Simulation summary

rev-vdW-DF2 run on SiC adsorbed on θ-CuAl2(001) with Al termination finished: shortest bond from adsorbate C to surface Al = 2.00 Å, shortest bond from adsorbate Si to surface Al = 2.69 Å, C-Si bond length within the adsorbate = 1.79 Å